Simulation summary

splitting of the Hf–N bond of Hf(OH)3-NHHf(OH)3 (a molecular model of the oxidised surface of hafnium nitride) on reaction with H3PO4 in water, 3 additional explicit water molecules, 1 M etchant, pathway in which the metal first binds the incoming group / LC-ωPBE-D3(BJ)/SMD//B3LYP-D4 (remark: this method missed its lab check; includes the metal's uptake of water; the metal may hold too few waters; forms with a further bridge, which can be much lower, were left out) / Gibbs free energy of the reactant complex relative to the separated reactants at 25 °C: -186.3 kJ mol⁻¹ / Gibbs free energy change at 25 °C from the separated reactants to transition state 1 (Hf-O bond-forming step): -170.2 kJ mol⁻¹ / Gibbs free energy at 25 °C of intermediate Int1 (after the metal binds a new ligand other than water, before bond cleavage) referenced to the infinitely separated reactants: -219.5 kJ mol⁻¹ / Gibbs free energy of TS2 (Hf–O bond formation) relative to the separated reactants at 25 °C: -196.4 kJ mol⁻¹ / ΔG(IM2) relative to isolated reactants (bond unbroken, new metal-bound group other than H₂O, T = 25 °C): -239.3 kJ mol⁻¹
cleavage of the Sn–O bond by aqueous F⁻ in the SnF3-OSn(OH)3 cluster model of SnO2, 3 additional explicit water molecules, 1 M etchant, pathway in which the metal first binds the incoming group / ωB97M-V/C-PCM//B3LYP-D4 (remark: this method missed its lab check; includes the metal's uptake of water; the metal may hold too few waters; forms with a further bridge, which can be much lower, were left out) / Gibbs free energy of the reactant complex relative to the separated reactants at 25 °C: -194.5 kJ mol⁻¹ / activation free energy ΔG‡ from the isolated reactants to TS1 at 25 °C (H transfer with formation of the Sn-F bond): -145.3 kJ mol⁻¹ / relative Gibbs energy ΔG of the intermediate (bond uncleaved, incoming non-water group bound to the metal, 25 °C, separated reactants as zero): -234.5 kJ mol⁻¹ / free energy of the product complex with respect to the isolated reactants at 25 °C: -193.2 kJ mol⁻¹
the aqueous cleavage of the Ge-Ge bond of Ge(OH)2F-GeH3 (a cluster model of germanium) by F⁻, 3 further explicit waters, etchant at 1 mol/L, associative path / ωB97M-V/SMD//B3LYP-D4 (remark: this method missed its lab check) / Gibbs free energy of the reactant complex relative to the separated reactants at 25 °C: 13.6 kJ mol⁻¹ / activation free energy ΔG‡ from the isolated reactants to TS1 at 25 °C (H transfer with formation of the Ge-O bond): 109.6 kJ mol⁻¹ / Gibbs free energy of the first intermediate (adduct) relative to the separated reactants at 25 °C: 34.9 kJ mol⁻¹ / Gibbs free energy of TS2 (Ge–F bond formation) relative to the separated reactants at 25 °C: 108.7 kJ mol⁻¹ / free energy of intermediate 2 (an adduct) with respect to the isolated reactants at 25 °C: 58.7 kJ mol⁻¹ / ΔG(TS3) vs. separated reactants, Ge–Ge bond breaking, T = 25 °C: 140.2 kJ mol⁻¹
aqueous cleavage of the Si-O bond of Si(OH)3-OSO2OH (a cluster model of SiO2 in sulfuric acid) by HO2⁻ (keeping its O-O bond), microsolvated by 3 extra waters, 1 mol/L etchant, associative route / r²SCAN-D4/SMD//B3LYP-D4 (remark: this method missed its lab check) / Gibbs free energy of the reactant complex relative to the separated reactants at 25 °C: -127.3 kJ mol⁻¹ / Gibbs free energy change at 25 °C from the separated reactants to transition state 1 (Si-O bond-forming step): -87.7 kJ mol⁻¹ / Gibbs free energy of the first intermediate (adduct) relative to the separated reactants at 25 °C: -93.5 kJ mol⁻¹ / Gibbs free energy of TS2 (2 H transfers) relative to the separated reactants at 25 °C: -94.8 kJ mol⁻¹ / free energy of intermediate 2 (an adduct) with respect to the isolated reactants at 25 °C: -94.9 kJ mol⁻¹ / ΔG‡ for Si-O bond cleavage via TS3 measured from the separated reactants at 25 °C: -83.8 kJ mol⁻¹
Si(CH3)2(OH)-OSi(OH)3 + H2O reaction (aqueous, NH3-assisted, Si-O cleavage, low-k OSG cluster model), microsolvated by 3 extra waters, 1 mol/L etchant, associative route / PBE0-D3(BJ)/SMD//B3LYP-D4 (remark: this method missed its lab check) / Gibbs free energy of the reactant complex relative to the separated reactants at 25 °C: -0.3 kJ mol⁻¹ / Gibbs free energy of the intermediate (adduct) relative to the separated reactants at 25 °C: 69.1 kJ mol⁻¹ / G(TS2) − G(separated reactants) for the Si–O bond-breaking step at 25 °C: 87.6 kJ mol⁻¹ / free energy of the product complex with respect to the isolated reactants at 25 °C: 17.4 kJ mol⁻¹
aqueous cleavage of the Ge-O bond of Ge(GeH3)3-OGeH3 (a cluster model of germanium's native oxide) by acid hydrolysis with H3O⁺, microsolvated by 3 extra waters, 1 mol/L etchant, associative route / ωB97M-V/SMD//B3LYP-D4 (remark: this method missed its lab check) / Gibbs free energy of the reactant complex relative to the separated reactants at 25 °C: 17.3 kJ mol⁻¹ / Gibbs free energy of the intermediate (adduct) relative to the separated reactants at 25 °C: 19.1 kJ mol⁻¹ / G(TS2) − G(separated reactants) for Ge–O bond breaking with H transfer at 25 °C: 21.4 kJ mol⁻¹ / free energy of the product complex with respect to the isolated reactants at 25 °C: 18.7 kJ mol⁻¹
cleavage of the Si–O bond by H3PO4 in water for the Si(OH)3-OSiH3 cluster model of SiO2, microsolvated by 4 extra waters, 1 mol/L etchant, associative route / ωB97M-V/SMD//B3LYP-D4 (remark: this method missed its lab check) / Gibbs free energy of the reactant complex relative to the separated reactants at 25 °C: 25.6 kJ mol⁻¹ / Gibbs free energy of the intermediate (adduct) relative to the separated reactants at 25 °C: 54.5 kJ mol⁻¹ / G(TS2) − G(separated reactants) for Si–O bond breaking with H transfer at 25 °C: 72.1 kJ mol⁻¹ / free energy of the product complex with respect to the isolated reactants at 25 °C: 27.4 kJ mol⁻¹
H2O2-mediated cleavage of the Hf–N bond in aqueous solution (O–O bond preserved, oxidised hafnium nitride surface modelled as a HfF3-NH2 cluster), 3 additional explicit water molecules, 1 M etchant, pathway in which the metal first binds the incoming group / PBE0-D3(BJ)/SMD//B3LYP-D4 (remark: this method missed its lab check; includes the metal's uptake of water; the metal may hold too few waters) / Gibbs free energy of the reactant complex relative to the separated reactants at 25 °C: -136.5 kJ mol⁻¹ / Gibbs free energy change at 25 °C from the separated reactants to transition state 1 (Hf-O bond-forming step): -109.9 kJ mol⁻¹ / Gibbs free energy at 25 °C of intermediate Int1 (after the metal binds a new ligand other than water, before bond cleavage) referenced to the infinitely separated reactants: -125.1 kJ mol⁻¹ / Gibbs free energy of TS2 (3 H transfers) relative to the separated reactants at 25 °C: -115.8 kJ mol⁻¹ / ΔG(IM2) relative to isolated reactants (bond unbroken, new metal-bound group other than H₂O, T = 25 °C): -148.5 kJ mol⁻¹ / free energy of the third transition state (Hf-N bond breaking with hydrogen transfer) with respect to the isolated reactants at 25 °C: -96.9 kJ mol⁻¹
the aqueous cleavage of the Si-Si bond of SiH2-Si on an edge of a ten-atom cage cut from silicon and capped with H, as on a (100) face (a cluster model of silicon) by water (helped by NH3), 3 further explicit waters, etchant at 1 mol/L, direct path with no adduct / LC-ωPBE-D3(BJ)/SMD//B3LYP-D4 (remark: this method missed its lab check) / Gibbs free energy of the reactant complex relative to the separated reactants at 25 °C: 25.2 kJ mol⁻¹ / ΔG(TS1) vs. separated reactants (Si-O forms, Si-Si breaks, H transfer, 25 °C): 78.5 kJ mol⁻¹ / intermediate free energy referenced to the free reactants (bond broken, entering group bonded to the centre, 25 °C): 75.3 kJ mol⁻¹ / relative Gibbs energy of TS2 (hydrogen transfer, 25 °C, separated reactants as zero): 80.4 kJ mol⁻¹ / free energy of the product complex with respect to the isolated reactants at 25 °C: -13.5 kJ mol⁻¹
aqueous oxidation of the Ge-Ge bond of GeH-Ge at a corner of a ten-atom cage cut from germanium and capped with H, as on a (111) face (a cluster model of germanium) by HO2⁻, stepwise oxidation mechanism, 3 additional explicit waters, etchant concentration 1 mol/L / ωB97M-V/C-PCM//B3LYP-D4 (remark: this method missed its lab check) / Gibbs free energy of the reactant complex relative to the separated reactants at 25 °C: 35.5 kJ mol⁻¹ / relative Gibbs energy of the intermediate (bond unbroken, 25 °C, separated reactants = 0): 94.1 kJ mol⁻¹ / TS2 free energy relative to the sum of the isolated reactants (Ge-O forms as Ge-Ge and O-O break with H transfer, T = 25 °C): 107.9 kJ mol⁻¹ / free energy of the product complex with respect to the isolated reactants at 25 °C: -277.5 kJ mol⁻¹
the aqueous cleavage of the Ti-N bond of Ti(NH2)3-NHTi(NH2)3 (a cluster model of a nitrogen-rich nitride of Ti) by HO2⁻ (keeping its O-O bond), 3 further explicit waters, etchant at 1 mol/L, a path on which the metal first binds the new group / ωB97M-V/SMD//B3LYP-D4 (remark: this method missed its lab check; includes the metal's uptake of water; the metal may hold too few waters; forms with a further bridge, which can be much lower, were left out) / Gibbs free energy of the reactant complex relative to the separated reactants at 25 °C: -289.0 kJ mol⁻¹ / activation free energy ΔG‡ from the isolated reactants to TS1 at 25 °C (H transfer with formation of the Ti-O bond): -288.2 kJ mol⁻¹ / Gibbs free energy at 25 °C of intermediate Int1 (after the metal binds a new ligand other than water, before bond cleavage) referenced to the infinitely separated reactants: -302.0 kJ mol⁻¹ / ΔG(IM2) relative to isolated reactants (bond unbroken, new metal-bound group other than H₂O, T = 25 °C): -337.4 kJ mol⁻¹ / ΔG(TS3, H transfer) vs. separated reactants at 25 °C: -326.9 kJ mol⁻¹ / Gibbs free energy of the third intermediate (bond intact, new non-water ligand on the metal) relative to the separated reactants at 25 °C: -344.4 kJ mol⁻¹
H2O2-mediated oxidation of the silicon model compound Si(SiH3)3–H at the Si–H bond in aqueous solution, without additional explicit water molecules, one-step (concerted) oxidation, etchant at 1 M / DLPNO-CCSD(T)/CBS//B3LYP-D4 plus ωB97M-V/SMD solvation (remark: this method missed its lab check) / Gibbs free energy of the reactant complex relative to the separated reactants at 25 °C: 25.7 kJ mol⁻¹ / free energy of the product complex with respect to the isolated reactants at 25 °C: -395.2 kJ mol⁻¹